Relaxed structures from a DFT study of Be on Al's site at the As core of the 90° Shockley partial in AlAs (F-43m)

They can include metastable forms and reference structures, such as a clean host or a free molecule. Learned potentials proposed many of the starting structures, and made any amorphous part.

The defect in the dipole's cell (Al287As288Be, charge -2, net moment 1 μB), relaxed in r2SCAN:
576
Lattice="19.6482 -19.728 0.0167 22.0094 19.728 -0.0284 0 0 16.0645" pbc="T T T"
Al 22.728 -16.023 0.011
As 22.632 -13.56 0.008
Al 18.001 -12.735 0.008
As 10.989 -10.271 0.017
As 17.978 -10.27 0.008
As 24.898 -10.247 0.004
Al 20.302 -9.448 0.008
As 20.345 -6.985 0.011
As 27.234 -6.994 0.011
Al 22.667 -6.154 0.011
Al 29.545 -6.199 0.028
Al 8.61 -6.127 0.016
Al 15.718 -6.149 0.003
As 8.516 -3.669 0.017
As 15.853 -3.692 0.001
As 22.803 -3.693 0.013
As 29.614 -3.741 0.025
Al 3.811 -2.864 0.006
Al 18.216 -2.869 0.01
Al 25.134 -2.858 0.012
As 18.586 -0.426 0.006
Al 1.094 0.416 0.008
Al 7.929 0.403 0.039
Al 20.91 0.421 0.003
As 35.472 2.828 -0.012
As 21.2 2.875 0.006
Al 30.679 3.595 0.033
Al 23.536 3.708 0.009
Al 16.687 3.757 0.006
As 30.657 6.096 0.021
As 16.754 6.199 0.011
As 23.639 6.17 0.006
Al 19.05 7.005 0.006
Al 25.975 6.98 0.01
Al 32.987 6.961 -0.01
As 12.151 9.425 -0.004
As 26.001 9.448 0.002
As 19.065 9.456 0.005
Al 14.459 10.209 0.021
Al 21.366 10.285 -0.003
Al 28.33 10.272 0.009
As 21.32 12.744 -0.012
As 28.299 12.741 -0.008
Al 16.712 13.499 -0.017
Al 23.628 13.568 -0.014
As 3.434 -0.416 0.069
As 14.434 12.646 0.052
Al 31.933 -2.976 0.179
Al 13.973 0.616 0.258
As 32.482 -0.559 0.499
Al 11.648 0.607 1.365
As 34.724 -0.609 1.696
As 12.258 -3.577 1.86
Al 39.299 0.427 1.949
As 10.966 2.934 1.924
As 16.971 -16.845 2.002
Al 19.281 -16.017 2.013
As 19.172 -13.557 2.014
As 26.064 -13.522 1.993
Al 14.473 -12.765 2.013
Al 21.483 -12.734 2.015
As 14.476 -10.279 2.012
As 21.454 -10.274 2.014
As 28.335 -10.272 2.003
Al 30.648 -9.508 2.016
Al 9.829 -9.407 2.03
Al 16.812 -9.448 2.017
Al 23.762 -9.44 2.016
As 30.635 -7.077 2.028
As 16.859 -6.977 2.024
As 23.798 -6.984 2.017
As 9.841 -6.91 2.021
Al 19.198 -6.158 2.021
Al 26.11 -6.165 2.017
Al 12.191 -6.063 1.953
As 5.029 -3.671 2.023
As 19.338 -3.696 2.028
As 26.221 -3.707 2.02
Al 35.137 -3.027 1.98
Al 21.684 -2.857 2.019
Al 28.54 -2.902 2.036
Al 14.703 -2.817 1.99
As 22.039 -0.408 2.006
As 28.883 -0.45 1.99
Al 17.546 0.408 2.041
Al 24.407 0.42 1.973
As 4.225 2.871 1.998
As 17.769 2.869 2.014
As 24.706 2.875 2.005
Al 34.186 3.576 1.994
Al 20.074 3.704 2.018
Al 27.085 3.661 2.016
Al 6.487 3.758 1.964
Al 13.233 3.796 1.976
As 27.148 6.14 2.013
As 34.151 6.082 1.992
As 13.294 6.231 2.01
As 20.18 6.165 2.014
Al 29.498 6.941 2.038
Al 8.713 7.017 1.962
Al 15.604 6.988 2.019
Al 22.492 6.997 2.014
As 15.611 9.43 2.032
As 29.518 9.436 2.015
As 22.522 9.461 2.008
Al 17.904 10.26 2.012
Al 24.841 10.287 2.007
As 17.86 12.713 2.004
As 24.809 12.753 1.997
Al 20.149 13.553 1.995
Al 27.131 13.591 2.001
As 20.03 16.01 1.973
Al 22.315 16.851 1.975
As 21.977 19.305 1.975
Al 32.936 -6.315 2.091
Al 7.354 -2.792 2.058
As 15.27 -0.422 2.069
Al 4.64 0.424 2.053
As 31.773 2.788 2.113
As 32.903 -3.899 2.189
As 7.021 -0.342 2.179
Al 31.199 0.374 2.33
As 11.792 -0.389 3.679
Al 35.699 0.396 3.842
Al 11.2 -2.761 3.93
As 38.103 -0.42 3.903
As 20.44 -16.85 4.018
Al 22.74 -16.022 4.025
As 15.673 -13.573 4.017
As 22.63 -13.564 4.022
Al 17.998 -12.744 4.02
Al 24.928 -12.734 4.017
As 10.991 -10.281 4.031
As 17.98 -10.279 4.021
As 24.89 -10.282 4.021
Al 20.302 -9.454 4.022
Al 27.193 -9.474 4.015
Al 13.314 -9.406 4.012
As 20.349 -6.993 4.023
As 27.195 -7.035 4.027
As 13.337 -6.913 3.994
Al 29.504 -6.277 4.035
Al 22.668 -6.155 4.024
Al 15.697 -6.124 4.029
Al 8.683 -6.011 4.032
As 29.519 -3.859 4.045
As 36.269 -3.763 4.022
As 15.803 -3.657 4.04
As 22.803 -3.697 4.024
As 8.712 -3.493 4.037
Al 3.788 -2.873 4.02
Al 18.189 -2.853 4.03
Al 25.13 -2.864 4.031
As 3.438 -0.421 4.013
As 25.454 -0.416 4.009
Al 1.113 0.421 3.99
Al 14.09 0.391 4.042
Al 20.923 0.419 4.038
Al 27.806 0.372 4.037
As 28.224 2.83 4.049
As 35.439 2.848 3.989
As 14.324 2.864 3.969
As 21.215 2.874 4.021
As 7.562 3.015 3.998
Al 16.623 3.686 4.013
Al 23.551 3.703 4.016
Al 37.777 3.687 3.976
Al 9.864 3.787 3.953
As 16.722 6.145 4.024
As 9.856 6.233 3.963
As 23.654 6.172 4.016
Al 32.99 6.949 4.009
Al 12.154 7.021 4.012
Al 19.026 6.973 4.019
Al 25.988 6.993 4.016
As 19.051 9.431 4.016
As 12.147 9.456 4.02
As 26.025 9.47 4.011
Al 14.462 10.217 4.045
Al 21.354 10.27 4.014
Al 28.358 10.31 4.016
As 21.311 12.73 4.003
As 28.36 12.802 4.004
Al 16.71 13.511 4.019
Al 23.617 13.558 4.001
As 23.493 16.017 3.986
Al 18.865 16.856 3.97
As 18.578 -0.411 4.087
Al 30.632 3.595 4.128
As 30.653 6.092 4.072
As 14.44 12.649 4.078
Al 31.776 -3.025 4.186
Al 8.044 0.615 4.272
As 31.49 -0.637 4.522
Al 10.364 0.604 5.385
As 34.872 -0.473 5.939
Al 39.286 0.416 5.924
As 10.978 2.938 5.939
As 16.951 -16.854 6.016
Al 19.27 -16.028 6.025
As 19.164 -13.566 6.03
As 26.062 -13.521 6.04
Al 14.504 -12.734 6.026
Al 21.477 -12.743 6.031
As 14.488 -10.259 6.017
As 21.446 -10.282 6.032
As 28.339 -10.27 6.023
Al 30.647 -9.487 6.045
Al 9.829 -9.411 6.039
Al 16.822 -9.444 6.027
Al 23.754 -9.448 6.027
As 16.868 -6.98 6.023
As 23.784 -6.994 6.034
As 9.84 -6.914 6.037
Al 19.204 -6.161 6.029
Al 26.095 -6.182 6.036
Al 12.188 -6.064 6.022
As 5.005 -3.703 6.019
As 19.341 -3.704 6.027
As 26.19 -3.736 6.045
As 12.248 -3.575 6.024
Al 21.683 -2.865 6.03
Al 28.49 -2.905 6.036
Al 35.125 -2.936 6.026
Al 7.318 -2.81 6.028
As 28.959 -0.525 5.972
As 22.036 -0.418 6.037
Al 24.365 0.427 6.024
As 4.215 2.876 6.023
As 17.747 2.863 6.025
As 24.687 2.882 6.032
Al 13.266 3.728 5.985
Al 20.065 3.691 6.023
Al 27.051 3.692 6.035
Al 34.257 3.67 6.038
Al 6.487 3.758 6.031
As 34.191 6.145 6.019
As 13.289 6.18 6.005
As 20.174 6.156 6.026
As 27.135 6.163 6.033
Al 8.716 7.013 5.983
Al 15.593 6.974 6.032
Al 22.49 6.986 6.023
As 22.518 9.45 6.02
As 29.512 9.453 6.032
Al 17.905 10.243 6.024
Al 24.837 10.273 6.018
As 17.869 12.693 6.017
As 24.799 12.737 6.008
Al 20.151 13.556 6.008
Al 27.119 13.567 6.006
As 20.03 16.019 5.984
Al 22.318 16.858 5.991
As 21.998 19.317 5.967
As 30.64 -7.053 6.055
Al 32.942 -6.281 6.102
Al 14.663 -2.796 6.067
As 6.746 -0.41 6.102
Al 4.471 0.413 6.059
Al 17.378 0.416 6.079
Al 29.482 6.966 6.058
As 15.607 9.42 6.05
As 32.907 -3.85 6.171
As 14.99 -0.349 6.19
As 31.932 2.798 6.156
Al 32.606 0.403 6.383
As 10.219 -0.405 7.683
Al 10.835 -2.786 7.937
Al 27.845 0.389 7.943
Al 35.982 0.401 7.9
As 20.429 -16.854 8.036
Al 22.728 -16.023 8.042
As 15.677 -13.558 8.039
As 22.631 -13.561 8.04
Al 18.002 -12.736 8.041
Al 24.92 -12.697 8.034
As 17.977 -10.271 8.04
As 24.897 -10.248 8.037
Al 13.32 -9.435 8.03
Al 20.3 -9.45 8.04
Al 27.209 -9.447 8.03
As 13.365 -6.958 8.009
As 20.339 -6.988 8.044
As 27.23 -6.997 8.042
Al 15.715 -6.151 8.034
Al 22.66 -6.158 8.043
Al 8.61 -6.128 8.047
As 36.278 -3.797 8.014
As 8.516 -3.67 8.048
As 15.85 -3.694 8.032
As 22.786 -3.698 8.047
Al 3.81 -2.864 8.037
Al 18.212 -2.871 8.04
Al 25.109 -2.858 8.039
As 18.58 -0.429 8.034
As 25.469 -0.412 8.03
As 38.284 -0.434 7.98
Al 1.094 0.416 8.04
Al 20.901 0.421 8.027
As 28.219 2.842 8.036
As 35.472 2.834 8.035
As 7.627 2.879 8.011
As 21.2 2.874 8.037
As 14.404 3.014 8.02
Al 23.536 3.706 8.038
Al 37.79 3.705 8.012
Al 9.882 3.769 7.954
Al 16.689 3.755 8.036
As 9.853 6.213 7.986
As 16.755 6.197 8.041
As 23.639 6.169 8.037
Al 12.16 6.988 8.014
Al 19.052 7.003 8.036
Al 25.972 6.982 8.042
Al 32.982 6.954 8.032
As 12.153 9.426 8.023
As 26.001 9.45 8.033
As 19.065 9.456 8.036
Al 21.367 10.283 8.027
Al 28.331 10.27 8.042
As 21.32 12.743 8.018
As 28.299 12.74 8.023
Al 16.716 13.488 8.023
Al 23.628 13.567 8.016
As 23.509 16.027 8.001
Al 18.88 16.829 8.004
As 10.986 -10.276 8.051
Al 29.539 -6.2 8.059
As 29.596 -3.747 8.059
As 3.434 -0.416 8.1
Al 7.927 0.403 8.069
Al 30.624 3.588 8.127
As 30.649 6.088 8.064
Al 14.455 10.225 8.059
As 14.427 12.668 8.099
Al 31.911 -3.011 8.24
Al 13.975 0.614 8.287
As 32.448 -0.602 8.723
Al 11.649 0.606 9.395
As 34.754 -0.612 9.761
As 12.257 -3.578 9.892
As 16.975 -16.843 10.04
Al 19.285 -16.016 10.046
As 19.172 -13.557 10.047
As 26.065 -13.523 10.025
Al 14.469 -12.769 10.049
Al 21.483 -12.735 10.047
As 14.472 -10.283 10.045
As 21.452 -10.276 10.046
As 28.337 -10.273 10.034
Al 30.653 -9.515 10.046
Al 23.759 -9.443 10.048
As 23.791 -6.988 10.049
Al 26.103 -6.174 10.047
Al 12.19 -6.064 9.985
As 26.199 -3.717 10.046
Al 35.138 -3.037 10.032
Al 14.702 -2.818 10.022
As 28.831 -0.464 10.003
Al 24.327 0.432 10.023
Al 39.324 0.431 10.007
As 4.225 2.871 10.029
As 10.967 2.933 9.955
As 17.769 2.867 10.045
As 24.689 2.881 10.048
Al 34.184 3.568 10.05
Al 20.074 3.702 10.049
Al 6.488 3.757 9.995
Al 13.234 3.795 10.006
As 34.144 6.074 10.032
As 13.295 6.231 10.04
As 20.18 6.163 10.045
Al 8.714 7.016 9.993
Al 15.605 6.987 10.048
Al 22.491 6.997 10.045
As 22.522 9.461 10.039
Al 17.906 10.256 10.046
Al 24.84 10.288 10.039
As 17.865 12.708 10.044
As 24.809 12.754 10.029
Al 20.153 13.548 10.029
Al 27.131 13.591 10.032
As 20.038 16.005 10.013
Al 22.322 16.849 10.011
As 21.995 19.304 10.017
Al 16.808 -9.452 10.05
Al 9.827 -9.408 10.064
As 30.642 -7.085 10.052
As 16.853 -6.981 10.056
As 9.84 -6.911 10.053
Al 32.931 -6.29 10.148
Al 19.192 -6.162 10.053
As 5.029 -3.671 10.054
As 19.326 -3.699 10.062
Al 21.667 -2.861 10.052
Al 28.512 -2.917 10.062
Al 7.355 -2.792 10.09
As 15.269 -0.423 10.101
As 21.984 -0.409 10.054
Al 4.641 0.424 10.084
Al 17.545 0.406 10.073
Al 27.067 3.676 10.057
As 27.14 6.15 10.051
Al 29.494 6.939 10.082
As 15.612 9.429 10.06
As 29.516 9.435 10.05
As 7.022 -0.342 10.211
As 31.761 2.762 10.182
As 32.881 -3.859 10.283
Al 31.087 0.374 10.534
As 11.793 -0.389 11.711
As 38.105 -0.423 11.943
Al 35.704 0.397 11.921
Al 24.928 -12.738 12.049
Al 27.191 -9.485 12.046
Al 13.312 -9.407 12.046
As 13.335 -6.914 12.026
Al 11.2 -2.761 11.962
As 3.445 -0.421 12.048
As 25.405 -0.418 12.04
Al 1.124 0.422 12.03
Al 27.725 0.404 11.977
As 35.447 2.849 12.032
As 14.323 2.863 12.001
As 7.562 3.014 12.03
Al 16.624 3.683 12.044
Al 37.778 3.692 12.012
Al 9.864 3.786 11.985
As 9.856 6.231 11.995
Al 12.155 7.018 12.044
As 19.054 9.428 12.049
As 26.023 9.475 12.046
Al 21.355 10.268 12.047
Al 28.357 10.314 12.049
As 21.315 12.728 12.037
As 28.36 12.805 12.035
Al 23.62 13.557 12.034
As 23.498 16.015 12.02
Al 18.869 16.854 12.007
As 20.442 -16.851 12.052
Al 22.742 -16.023 12.058
As 15.673 -13.57 12.051
As 22.63 -13.566 12.054
Al 17.998 -12.743 12.053
As 10.989 -10.282 12.064
As 17.978 -10.279 12.053
As 24.887 -10.286 12.053
Al 20.301 -9.455 12.054
As 20.345 -6.994 12.055
As 27.191 -7.047 12.055
Al 29.508 -6.319 12.061
Al 22.663 -6.158 12.055
Al 15.695 -6.126 12.062
Al 8.683 -6.01 12.064
As 29.502 -3.904 12.051
As 36.273 -3.761 12.068
As 15.799 -3.658 12.075
As 22.79 -3.701 12.056
As 8.712 -3.492 12.069
Al 3.792 -2.874 12.053
Al 18.183 -2.855 12.067
Al 25.113 -2.872 12.053
As 18.562 -0.411 12.13
Al 14.09 0.39 12.075
Al 20.9 0.423 12.088
As 28.227 2.836 12.08
As 21.207 2.877 12.058
Al 23.54 3.712 12.054
As 16.723 6.142 12.053
As 30.651 6.082 12.111
As 23.649 6.178 12.052
Al 32.985 6.947 12.051
Al 19.026 6.971 12.051
Al 25.983 6.999 12.055
As 12.149 9.452 12.052
Al 14.464 10.209 12.074
As 14.447 12.64 12.109
Al 16.714 13.513 12.057
Al 30.667 3.58 12.226
Al 31.708 -2.991 12.298
Al 8.044 0.614 12.304
As 31.282 -0.576 12.898
Al 10.365 0.603 13.417
As 28.934 -0.604 13.845
As 34.686 -0.448 13.921
As 16.955 -16.853 14.048
As 14.487 -10.261 14.049
Al 28.485 -3.014 14.049
Al 35.1 -2.886 14.043
Al 39.287 0.417 13.96
As 10.978 2.937 13.972
Al 13.266 3.727 14.018
As 13.289 6.179 14.039
Al 8.715 7.01 14.016
As 24.8 12.738 14.042
Al 20.154 13.556 14.041
Al 27.12 13.568 14.039
As 20.036 16.017 14.017
Al 22.322 16.858 14.024
As 22 19.317 14.001
Al 19.271 -16.027 14.058
As 19.164 -13.565 14.063
As 26.062 -13.523 14.072
Al 14.497 -12.738 14.059
Al 21.477 -12.743 14.064
As 21.445 -10.282 14.064
As 28.338 -10.274 14.056
Al 23.753 -9.452 14.059
Al 30.648 -9.497 14.079
Al 9.829 -9.408 14.071
Al 16.821 -9.444 14.06
As 30.64 -7.064 14.089
As 16.868 -6.98 14.057
As 23.78 -6.999 14.065
As 9.84 -6.912 14.069
Al 32.943 -6.298 14.128
Al 19.204 -6.161 14.063
Al 26.093 -6.2 14.066
Al 12.188 -6.063 14.055
As 26.171 -3.751 14.068
As 5.007 -3.703 14.053
As 19.343 -3.703 14.062
As 12.247 -3.574 14.057
Al 21.684 -2.864 14.068
Al 7.32 -2.809 14.061
Al 14.661 -2.795 14.102
As 6.748 -0.41 14.136
As 22.038 -0.417 14.077
Al 4.475 0.414 14.095
Al 17.371 0.417 14.121
Al 24.364 0.436 14.066
As 4.216 2.876 14.056
As 17.743 2.864 14.061
As 24.684 2.888 14.066
Al 34.219 3.646 14.072
Al 20.061 3.694 14.061
Al 27.048 3.691 14.064
Al 6.487 3.756 14.064
As 34.188 6.132 14.05
As 20.172 6.157 14.061
As 27.137 6.163 14.065
Al 15.594 6.967 14.062
Al 22.487 6.989 14.059
Al 29.485 6.973 14.089
As 15.61 9.411 14.077
As 22.518 9.452 14.055
As 29.511 9.458 14.063
Al 17.906 10.242 14.057
Al 24.837 10.275 14.053
As 17.873 12.691 14.05
As 32.912 -3.874 14.198
As 14.985 -0.349 14.227
As 31.956 2.672 14.19
Be 32.609 0.408 14.437
As 10.221 -0.405 15.716
Al 35.906 0.381 15.861
As 13.367 -6.955 16.041
As 36.268 -3.784 16.022
Al 10.835 -2.786 15.971
As 25.571 -0.414 16.012
As 38.235 -0.432 15.987
Al 27.971 0.405 15.982
As 7.627 2.879 16.045
As 28.259 2.853 16.045
Al 37.782 3.701 16.039
Al 9.882 3.769 15.987
As 9.852 6.212 16.019
Al 12.158 6.987 16.048
As 23.509 16.027 16.035
Al 18.871 16.836 16.025
As 20.43 -16.853 16.069
As 15.678 -13.559 16.069
Al 24.921 -12.696 16.066
Al 13.322 -9.432 16.062
Al 27.21 -9.446 16.063
As 14.402 3.015 16.053
